Simulation summary

HSE06 run on Ti2Mn2CoIrSi2 [P-4m2], (101) surface, ending in 2 Ti over CoIr, from the bulk band edges finished: ionization energy = 3.69 eV